Simulation summary

VTa$_{2}$NbC$_{4}$ (I$\bar{4}$m2, no. 119), neutral vacant C site (next to 1 Nb, 3 Ta and 2 V), 32-atom cell, from the pure elements by HSE06 (remark: doubtful: it includes the strain energy of another functional's geometry) → defect formation energy 0.04 eV
magnesium sulfide(0 0 1) (P4$_{2}$/mnm, no. 136), 10.2 Å film by vdW-DF-cx → electron affinity 2.99 eV
Ag$_{2}$AuVS$_{4}$ (I$\bar{4}$2m, no. 121), neutral vacant vanadium site, 32-atom cell, from the pure elements by r²SCAN → defect formation energy 5.45 eV
Ta$_{8}$AgAu$_{3}$ (P1, no. 1) by HSE06 → calculated E$_{g}$ 0.00 eV
Ni$_{12}$AlAs$_{3}$ (P4/mmm, no. 123), Co atom occupying a Ni lattice site (site 3 of 5), 4.17% Co by r²SCAN → electronic density of states near the Fermi level (within about 0.4 eV) 0.759 states/eV per atom
Y2SbTe (R-3m), neutral O interstitial, 28-atom cell, from the pure elements by r²SCAN → defect formation energy -4.02 eV
GaAl$_{4}$N$_{2}$As$_{3}$(11$\bar{2}$0) (R3m, no. 160), 5.5 Å film by HISS (remark: doubtful: it includes the strain energy of another functional's geometry) → surface energy per unit area 0.54 J/m^2
Ba2LaRuO6 (P-1), Cl substituting for O (site 1 of 3), 1 in 24 by HSE06 (remark: not the ground state) → calculated energy separation between the highest filled and lowest empty states 1.035 eV, total spin moment m$_{s}$ of the cell 11 μ_B, largest single-site spin moment (m$_{max}$) 1.849 μ_B
HfTi2AlN (Cmcm), neutral Hf vacancy, 30-atom cell by HSE06 → electronic density of states near the Fermi level (within about 0.4 eV) 0.444 states/eV per atom
Pt$_{3}$Te$_{2}$(0001) (R32, no. 155), 10.6 Å film by PBEsol → calculated E$_{g}$ 0.00 eV
Th$_{2}$Pd$_{2}$In (P4/mbm, no. 127), Mg atom occupying an In lattice site, 1 in 6 by r²SCAN → substitution energy E$_{sub}$ 0.76 eV
YPdAs (P31m) by r²SCAN → length of lattice vector a 7.084 Å, c 3.998 Å
Sc6PtSe2 (P-62m) by MACE-MPA-0 (machine-learned potential) → wavenumber of the lowest-lying optical phonon at the Brillouin zone centre (negative if imaginary) 51.53 cm⁻¹
In$_{5}$Ga$_{2}$Sb$_{7}$ (F222, no. 22), Cd atom occupying an In lattice site (site 2 of 3), 10% Cd by LDA (remark: doubtful: the cells may differ in a second way, such as a distortion that only some of them made, so their differences needn't come from the stated change) → electronic density of states near the Fermi level (within about 0.4 eV) 0.438 states/eV per atom
D019 Ni$_{3}$In, Au atom occupying an In lattice site, 1 in 6 by PBEsol → electronic density of states near the Fermi level (within about 0.4 eV) 1.247 states/eV per atom, spin polarization around the Fermi energy -25.65 %, total spin moment m$_{s}$ of the cell 4.114 μ_B, largest single-site spin moment (m$_{max}$) 0.264 μ_B
BaCuGa$_{3}$ (I4mm, no. 107) by PBEsol → average volume per atom 20.6 Å³ per atom
SnBi11Se9O12 (Amm2) by r²SCAN → calculated width of the largest electronic gap close to E$_{F}$ 0.966 eV, calculated energy separation between the highest filled and lowest empty states 0.000 eV
KAuH$_{3}$ (I4/mmm, no. 139), Rb atom occupying a K lattice site, 1 in 8 by mBEEF → calculated width of the largest electronic gap close to E$_{F}$ 2.064 eV, calculated energy separation between the highest filled and lowest empty states 2.064 eV
strontium tellurate (I4$_{1}$/a, no. 88), neutral vacant Sr site, 24-atom cell by TM → total spin moment m$_{s}$ of the cell 2 μ_B, largest single-site spin moment (m$_{max}$) 0.410 μ_B
MgTiRhPt (P$\bar{4}$2m, no. 111) by MS-B86bl (remark: doubtful) → electronic density of states near the Fermi level (within about 0.4 eV) 0.613 states/eV per atom
antimony trisulfide, neutral vacant Sb site (site 2 of 2) in a sheet, 30-atom cell by HSE06 → calculated width of the largest electronic gap close to E$_{F}$ 0.878 eV
GdZnAsO (P4/nmm, no. 129) by PBEsol → net spin moment 1.75 μB per atom
HfTi$_{2}$GeO$_{8}$(0 1 0) (Immm, no. 71), 9.7 Å film by HSE06 → average nearest-neighbour interatomic distance 1.887 Å, slab thickness between the outermost nuclei 8.946 Å, smallest interatomic separation 1.784 Å
ScCu$_{2}$Al$_{3}$ (P6/mmm, no. 191) by LDA (VWN) → electronic density of states near the Fermi level (within about 0.4 eV) 0.318 states/eV per atom
CoCu$_{2}$Al$_{4}$, (100) film, about 12 Å thick (on the ordered crystal's own axes) by PBEsol → electronic density of states near the Fermi level (within about 0.2 eV) 0.524 states/eV per atom
NiPtAl (Pnma, no. 62) by PET-OMat-S (machine-learned potential) → average volume per atom 13.3 Å³ per atom
Y$_{2}$NiZn(1 1 0) (P4/mmm, no. 123), 12.1 Å film by HSE06 → calculated E$_{g}$ 0.00 eV
IrPtCuAl (F-43m), neutral Pt vacancy, 32-atom cell by BEEF-vdW → electronic density of states near the Fermi level (within about 0.4 eV) 0.466 states/eV per atom
Ta5Se8 (C2/m), Cl substituting for Se (site 1 of 3), 1 in 16 by PBEsol → electronic density of states near the Fermi level (within about 0.4 eV) 0.562 states/eV per atom
MgCd5Hg2Te8 (Pm) by r²SCAN → length of lattice vector a 4.349 Å, b-axis lattice constant 6.071 Å, c 17.22 Å
K2SrZn2Se2S2 (Cm) by PBEsol+D3(BJ) (remark: doubtful: it includes the strain energy of another functional's geometry) → energy of mixing ΔE$_{mix}$ (reference states: K$_{2}$SrZn$_{2}$S$_{4}$ and K$_{2}$SrZn$_{2}$Se$_{4}$, both in space group C2/m) 4.643 meV/atom
MgTiGa$_{2}$ (P4/mmm, no. 123), Sn atom occupying a Mg lattice site, 1 in 8 by LDA (remark: doubtful: it includes the strain energy of another functional's geometry) → substitution energy E$_{sub}$ 0.70 eV